Simulation summary

pristine α-Al₂O₃(0001), surface Al atom (bonded to 3 O, and to Cl of the adsorbate; 0.5 Å above the adsorbate-free surface's top heavy atom) beside reacted Si2Cl6 (split into Cl5Si2 (on Al and O) and Cl (on Al)), coverage 0.73 per nm² by HSE06 ΔSCF on r2SCAN+rVV10 geometries (remark: its lab check passed, but had no case like this; its calibration, in a metal, may not carry over; other products may be lower) -> Al 2p3/2 core-electron binding energy (CEBE) from the adsorbate-free substrate's vacuum level on a scale anchored to one measured line 78.73 eV
bare Al(111) surface, surface Al atom (bonded to 6 Al, and to C of the adsorbate; 0.3 Å above the adsorbate-free surface's top heavy atom) beside intact adsorbed acetylacetone (enol), coverage 0.91 per nm² by r2SCAN ΔSCF on r2SCAN+rVV10 geometries (remark: its lab check passed, but had no case like this) -> E_B(Al 2p3/2) (E_F = 0, calibrated to one experimental line) 72.59 eV, binding energy offset of the aluminum 2p3/2 photoemission peak from the substrate's own peak -0.06 eV, initial-state contribution to the Al 2p3/2 core-level shift relative to the substrate peak -0.11 eV, Al 2p3/2 core-level shift from the substrate line (final-state part only) 0.05 eV